First-principles data

* LiFeAs (lithium iron arsenide) (P4/nmm), (1 0 0) slab, film thickness 7.6 Å: GGA-PBE mean density of states in a window of roughly ±0.2 eV centred on E$_F$ 0.615 states/eV per atom, spin polarization ratio near the Fermi energy -25.23 %, largest local magnetic moment (spin contribution) 2.104 Bohr magnetons
* GeSiO$_4$ (1 1 0) surface (C222$_1$), film thickness 5.1 Å: vdW-DF2 conduction band minimum below the vacuum level 4.66 eV
* BiSbScFeO6 (R3): WC (remark: doubtful: it includes the strain energy of another functional's geometry) E$_{mix}$ (ref. Bi$_2$ScFeO$_6$ and Sb$_2$ScFeO$_6$, both R3) -0.703 meV per atom
* intermetallic RuRh$_5$ (1 0 0) surface (C2/m), film thickness 5.7 Å: GGA-PBEsol mean density of states in a window of roughly ±0.2 eV centred on E$_F$ 1.341 states/eV per atom
* Cu2Sb-type manganese aluminum germanide (1 0 0) surface, film thickness 9.6 Å: DFT-LDA net magnetic moment μ 0.79 μ_B/atom
* AlTiO3 (R-3): GGA-PBE a-axis lattice constant 4.934 Å, unit cell dimension c 13.88 Å, density ρ 4.184 g/cm^3, ⟨d$_{NN}$⟩ 1.903 Å, min. internuclear distance 1.873 Å
* hafnium titanium carbide Hf$_3$TiC$_4$ (R$\bar{3}$m), neutral B at an interstitial site, supercell size: 32 atoms: GGA-PBEsol mean density of states in a window of roughly ±0.4 eV centred on E$_F$ 0.182 states/eV per atom
* platinum telluride PtTe (P6$_3$/mmc): GGA-PBEsol E$_f$ -0.21 eV atom⁻¹